Computed values

## MgZn₃Se₃Te in No. 156, Sb at the Te position (Sb_{Te}), sublattice concentration 1/4
DFT-r2SCAN results
remark: doubtful: the moment doesn't fit the electron count, so bands are partly filled on this k-mesh
calculated widest gap near the Fermi level: 0.541 eV
calculated gap between filled and empty levels: 0.000 eV

## Ti₆O₇ in No. 12, Se at the O position (Se_{O}) (site 3 of 4), sublattice concentration 1/14
DFT-PBEsol results
substitution energy: 5.0 eV

## AuSb₂F₁₂ in No. 2, neutral F-site vacancy (V_{F}) (site 4 of 6), relative to the pure elements, supercell of 30 atoms
rVV10 results
formation energy: 2.5 eV

## Ti₂Pt₂GeSi in No. 160, Hf at the Ti position (Hf_{Ti}) (site 1 of 4), x_Hf = 8.33%
DFT-HSE06 results
calculated widest gap near the Fermi level: 1.687 eV
calculated gap between filled and empty levels: 1.687 eV

## Y₃Co₃In in No. 63, Ga at the In position (Ga_{In}), sublattice concentration 1/6
PET-OMat-S (machine-learned potential) results
substitution energy: -0.4 eV

## Zr₆InC in No. 148, N at the C position (N_{C}), sublattice concentration 1/4
WC results
density of states within about 0.4 eV of the Fermi level: 1.009 states/eV per atom

## PtPdAuBi in No. 216, neutral Au-site vacancy (V_{Au}), relative to the pure elements, supercell of 32 atoms
DFT-PBEsol results
formation energy: 0.8 eV

## RuGaF₆ in No. 148, neutral interstitial Li atom (Liᵢ), 32-site supercell
DFT-r2SCAN results
largest shift of a host atom: 0.108 Å

## NbPd in P4/mmm, (101) surface, 13.8 Å film
DFT-r2SCAN results
density of states within about 0.2 eV of the Fermi level: 0.879 states/eV per atom

## ScPt₃Ga₃ in No. 148
MACE-MPA-0 (machine-learned potential) results
remark: without LO-TO splitting
highest zone-center phonon frequency: 217 cm-1

## BeTlCl3 in C2/m
HSEsol results
calculated band gap: 5.1 eV

## Nb₂W₂Ge₃Si₅ in No. 25, Sb at the Ge position (Sb_{Ge}) (site 2 of 3), sublattice concentration 1/6
PET-OMAD-S (machine-learned potential) results
substitution energy: 1.0 eV